First-principles data

| formula | system | functional | remark | mean phonon-defect scattering rate τ⁻¹ at 1 THz from the force-constant perturbation V_K alone [ns⁻¹] | mean phonon-defect scattering rate τ⁻¹ at 1.5 THz from the force-constant perturbation V_K alone [ns⁻¹] | mean phonon-defect scattering rate τ⁻¹ at 2 THz from the force-constant perturbation V_K alone [ns⁻¹] | mean phonon-defect scattering rate τ⁻¹ at 3 THz from the force-constant perturbation V_K alone [ns⁻¹] | mean phonon-defect scattering rate τ⁻¹ at 4 THz from the force-constant perturbation V_K alone [ns⁻¹] | mean phonon-defect scattering rate τ⁻¹ at 6 THz from the force-constant perturbation V_K alone [ns⁻¹] |
|---|---|---|---|---|---|---|---|---|---|
| Si | substitutional strontium atom (Sr(Si)), q = +1, spin 1/2, with off-center relaxation of Sr, defects at 1×10²⁶ m⁻³, phonon-electron scattering omitted | PBEsol (partly with r2SCAN force constants) + T-matrix and Boltzmann transport | the same calculation in r2SCAN missed its lab check on dopants that give free carriers; leaves out scattering by the defect's spin or reorientation; rough, as its spin state depends on the k-points; rough, as an atom is too loosely held to be harmonic; rough, as it relaxed to another structure than r2SCAN's; that move may be an artifact of one k-point; sensitive to a small gap between the defect's levels | 32 | 25 | 25 | 250 | 210 | 190 |